{"formula": "La2SnSe5", "sg": "Pbam", "case": "(100) surface, 4.0 Å film", "xc": "DFT (LDA)", "remark": "doubtful: it includes the strain energy of another functional's geometry", "specific surface energy [J/m2]": 0.61}
{"formula": "NbZr2Si2", "sg": "P4/mbm", "xc": "PET-OMAD-S (machine-learned potential)", "lowest optical-branch frequency at the BZ center (negative for an imaginary mode) [1/cm]": 101.5}
{"formula": "RuMnTiZr", "sg": "F-43m", "xc": "WC", "magnetic moment [μB/atom]": 0.06}
{"formula": "PbSnPd6Mg4", "sg": "C2/m", "xc": "DFT-HSE06", "D(E) averaged from about 0.4 eV below to about 0.4 eV above EF [states/eV per atom]": 0.294, "mixing energy relative to Mg2Pd3Sn and Mg2Pd3Pb in the P-3m1 structure [meV per atom]": -0.380}
{"formula": "VMgO3", "sg": "Cmcm", "case": "point defect Ni_V, 1 in 6", "xc": "DFT-r2SCAN", "total magnetization of the cell [μ_B]": 7, "largest on-site spin moment [μ_B]": 1.856}
{"formula": "MgO2", "sg": "Pa-3", "case": "Ir substituting for Mg, 1 in 8", "xc": "BEEF-vdW", "ΔE_sub [eV]": 6.33}
{"formula": "Zr3ScN", "sg": "Pm-3m", "case": "neutral point defect Vac_Zr, 35-atom cell, from the pure elements", "xc": "MS-PBEl", "remark": "doubtful: it includes the strain energy of another functional's geometry", "E_form [eV]": 3.16}
{"formula": "Al2Ga5ScN8", "sg": "Cm", "case": "neutral point defect Vac_N (site 1 of 8), 32-atom cell, from the pure elements", "xc": "DFT-PBEsol", "E_form [eV]": 4.42}
{"formula": "CaAl2Si2-type BaMg2As2", "sg": "P-3m1", "case": "(11-20) surface, 13.4 Å film", "xc": "DFT-r2SCAN", "specific surface energy [J/m2]": 0.75}
{"formula": "HfS2Br2", "case": "freestanding sheet", "xc": "TASK", "electron affinity χ [eV]": 3.82}
{"formula": "ZnAuHf4N2", "sg": "P-6m2", "xc": "DFT-PBEsol", "remark": "without LO-TO splitting", "highest-frequency Γ mode without LO–TO splitting [1/cm]": 538}
{"formula": "Ga5Rh2", "sg": "P-1", "case": "neutral point defect B_i, 28-atom cell, Ga-rich", "xc": "PET-MAD-S 1.6 (machine-learned potential)", "E_form [eV]": 1.50}
{"formula": "MgCaPO4F", "sg": "C2/c", "xc": "DFT-r2SCAN", "lattice parameter a [angstrom]": 6.518, "b-axis lattice constant [angstrom]": 8.734, "c [angstrom]": 6.917}
{"formula": "Co3Ni7", "sg": "C2/m", "case": "neutral Co vacancy (next to 12 Ni), 30-atom cell", "xc": "DFT-PBEsol", "D(E) averaged from about 0.4 eV below to about 0.4 eV above EF [states/eV per atom]": 1.247, "DOS spin polarization near EF [%]": -67.53, "total magnetization of the cell [μ_B]": 27.18, "largest on-site spin moment [μ_B]": 1.767}
{"formula": "In2Pd4ZrHf(11-20) surface", "sg": "P-6m2", "case": "8.9 Å film", "xc": "DFT-HSE06", "remark": "doubtful: it includes the strain energy of another functional's geometry", "specific surface energy [J/m2]": 1.51}
{"formula": "Yb5Ag3", "sg": "Fmmm", "xc": "DFT-PBEsol", "remark": "doubtful", "D(E) averaged from about 0.4 eV below to about 0.4 eV above EF [states/eV per atom]": 6.794}